DFT (r2SCAN) run on LuCoGe2 (Cmcm) finished: λ_dip (reflectance) = 530 nm, reflectivity at the dip = 37 %
DFT (r2SCAN) run on FeYBN (P4/nmm) finished: λ_dip (reflectance) = 560 nm, reflectivity at the dip = 37 %
DFT (r2SCAN) run on Sn4AuSeS2 (P2/m) finished: λ_dip (reflectance) = 520 nm, reflectivity at the dip = 56 %
DFT (r2SCAN) run on In5AgY3 (P-62m) finished: λ_dip (reflectance) = 580 nm, reflectivity at the dip = 49 %
DFT (r2SCAN) run on Zn5Dy (P6/mmm) finished: λ_dip (reflectance) = 450 nm, reflectivity at the dip = 52 %
DFT (r2SCAN) run on GaZnPt2Ba (I-4m2) finished: λ_dip (reflectance) = 440 nm, reflectivity at the dip = 45 %
DFT (r2SCAN) run on NbZr3Y3N8 (R-3m) finished: λ_dip (reflectance) = 670 nm, reflectivity at the dip = 5 %
DFT (r2SCAN) run on AlCa4P (P2/c) finished: λ_dip (reflectance) = 460 nm, reflectivity at the dip = 26 %
DFT (r2SCAN) run on Ni2MgLa2 (P4/mbm) finished: λ_dip (reflectance) = 600 nm, reflectivity at the dip = 57 %
DFT (r2SCAN) run on Pd3ZrSc (C2/m) finished: λ_dip (reflectance) = 540 nm, reflectivity at the dip = 39 %
DFT (r2SCAN) run on ordered BaIn0.5Al0.5 (Amm2) finished: λ_dip (reflectance) = 490 nm, reflectivity at the dip = 42 %
DFT (r2SCAN) run on Sc3IrAu2 (P4/mmm) finished: λ_dip (reflectance) = 450 nm, reflectivity at the dip = 28 %